SG4 gives In replacing Au (5-fold site) in tetragonal La2Au3AgSi4 in P-4m2 (1 of 12 replaced) (remark: doubtful: it includes the strain energy of another functional's geometry) a substitution energy E_sub of 1.5 eV.
hybrid DFT (HSE06) predicts that W replacing Pd in tetragonal TiPd2 in I4/mmm (1 of 18 replaced) has a substitution energy E_sub of 2.9 eV.
DFT (PBEsol) gives Pd substituting for Cu (site 1 of 2) in Cu in C2/m (1 in 27) a substitution energy E_sub of -0.3 eV.
hybrid DFT (HSE06) predicts that Ta substituting for Nb in Nb3S4 in P63/m (1 in 12) has a substitution energy E_sub of 0.3 eV.